First-principles data

Crystal, Space group, Method, Remark, ΔH_f [eV/atom]
In4Bi, C2/m, DFT (r2SCAN), doubtful: it includes the strain energy of another functional's geometry, 0.04
Ni2PdSi4, Cm, DFT-PBEsol, -, -0.42
ordered PbTe0.5S0.5, Pmmm, hybrid DFT (HSE06), -, -0.48
MgHf4TiNi6, Imm2, DFT (r2SCAN), -, -0.40
Sr2CdO3, P-3m1, SCAN+rVV10, doubtful: it includes the strain energy of another functional's geometry, -2.48
NbPtGe, Pnma, r2SCAN+SOC, -, -0.57
SnC7, P-43m, hybrid DFT (HSE06), doubtful: it includes the strain energy of another functional's geometry, 1.40
Fe3N2, Pnma, DFT (r2SCAN), -, 0.12
Pb2CdS2Se, P1, optB88-vdW, doubtful: it includes the strain energy of another functional's geometry, -0.68
YInSe3, P21/m, BEEF-vdW, doubtful: it includes the strain energy of another functional's geometry, -1.19
YNiP2, I-4m2, r2SCAN+rVV10, -, -1.18
LaCoNiP2, I-4m2, DFT (r2SCAN), -, -1.04